| compound | space group | method | result |
|---|---|---|---|
| Ag1 Ge1 O6 Te1 | C2/c | r2SCAN meta-GGA | electron effective mass at 20° from [101] 1.4 m₀; electron effective mass at 15° from [10−1] 8.1 m₀; effective mass of electrons along the crystallographic b axis 12 m₀ |
| O1 Rb5 Tl3 | Cmcm | r2SCAN meta-GGA | c-axis electron effective mass 0.36 m₀; effective mass of electrons along the crystallographic b axis 0.73 m₀; electron effective mass me* along the a direction 0.83 m₀ |
| RbAgMnCl5 | C2/c | r²SCAN+U+rVV10 | c-axis electron effective mass 0.43 m₀; effective mass of electrons along the crystallographic b axis 45 m₀ |
| F12 Ga3 K2 Li1 | R-3m | r2SCAN meta-GGA | electron effective mass in the ab plane 0.58 m₀; c-axis electron effective mass 0.62 m₀ |